DFT results

Q: What does PBEsol ΔSCF on r2SCAN+rVV10 geometries give for a C atom (in CH3; bonded to 3 H, and to Pt of the surface) of reacted SiMe3(NHSiMe3) (split into C5H16NSi2 (on Pt) and CH3 (on Pt)) on pristine platinum (111) substrate (coverage 0.94 per nm²) (remark: not checked against measurements; other products may be lower)?
A: The core-level C 1s binding-energy shift (relative to C bonded to 3 H and Si in gaseous SiMe3(NHSiMe3), after adding the adsorbate-free surface's work function) is -0.49 eV.

Q: What does harmonic transition-state theory on RPBE//rev-vdW-DF2 give for Si2Cl6* → SiCl2SiCl3* + Cl* on Si-terminated C54-TiSi2(111) with preadsorbed N(CH3)2 at 3.7 nm⁻² (1.36 nm² cell) (remark: the barrier may be too low, as DFT didn't follow the whole path; may be too fast, as any rise to the separated fragments isn't counted)?
A: The log10 of the reactive uptake coefficient at 300 °C, excluding site blocking by the layer is -15.5.

Task: estimate the PBEsol on r2SCAN geometries result for Ir-for-Ta substitution in amorphous Ta4N5 (mean over sites) (remark: not checked against measurements; a learned potential made the glass; some hops differ from the host atom's; only 2 sites gave a value; sites were chosen for an easy hop of the host's atom).
Answer: attractive interaction energy with a neighbouring Ta vacancy (negative if repulsive) -0.67 eV

Task: estimate the r2SCAN result for the 21 O atoms (those within 4 Å of the defect) at an O vacancy with one H 4.0 Å away (charge -1; as H on metal; the missing O was bonded to 1 Ga and 2 Zn; the metals nearest to the vacant site are Zn at 1.4 Å, Zn at 1.7 Å, Ga at 2.1 Å, Ga at 3.1 Å and Zn at 3.2 Å) in amorphous Ga-Zn-O with Ga:Zn = 1:2 (remark: not checked against measurements; a learned potential made the glass; metals trap two of the electrons, and in HSE06 such forms are almost never as stable as charge +1; without the cell's charged background, about 0.2 eV higher per unit of positive charge).
Answer: mean O 1s binding energy shift in the initial-state approximation, relative to the same atoms without the defect 0.04 eV